| Compound | System | Theory | Remark | A_iso(¹⁷⁷Hf) [MHz] | Dipolar ¹⁷⁷Hf hyperfine coupling constant T (A∥ = a_iso + 2T) [MHz] |
|---|---|---|---|---|---|
| baddeleyite-type HfO2 | scandium–carbon complex (Sc_Hf–C_O), charge 0, spin 1/2, on the O site with 3 Hf at a mean 2.08 Å, about C1 symmetry, nucleus: Hf with 7 O at 2.03 to 2.23 Å, 3.13 Å from the atom with the most spin | PBEsol on HSE06 geometries | the isotropic part lacks core polarization | 27.6 | 1.80 |